DFT results

| compound | case | functional | remark | energy relative to the start at s = 1.87 Å [meV per 4-atom cell] | energy relative to the start at s = 2.09 Å [meV per 4-atom cell] | energy relative to the start at s = 2.29 Å [meV per 4-atom cell] |
|---|---|---|---|---|---|---|
| an SnS-type monolayer of SnSiSSe (Si and Se above, Sn and S below) | uniform polarization reversal at fixed lattice, s is the path length over all atoms | r2SCAN+rVV10 | not checked against measurements; the gap closes away from the polar form, so it's sensitive to the k-mesh | 358.4 | 115.7 | 0.0 |